Interstitial Br in InGaZnO4 [P2/m] (with its cations ordered, in the lowest form on its migration path) was studied in r2SCAN (remark: a rival form or path lies close; not checked against measurements), where its relaxation volume (charge +1, Fermi level at the valence band top) equals 26.8 Å³ and its relaxation volume (charge +1, Fermi level at the conduction band bottom) equals 30.0 Å³.